DFT results

We ran r²SCAN+rVV10 on 4H-SiC(000-1), with one H on each top C atom, after replacing 12.2 H per nm² by F (0.98 nm² cell) (remark: a rebuilt layer, which a real surface needn't reach; on the hexagonally stacked one of this polytype's two terraces) and found that its no. of broken back bonds (whole cell) is 12.

When SiO2(0001) α-quartz surface bearing 9.7 F atoms per square nanometre, after each of 4.2 O atoms per square nanometre was swapped for 2 F atoms (A = 1.44 nm² per surface cell) is calculated with r²SCAN+rVV10, the no. of broken back bonds (whole cell) is 0.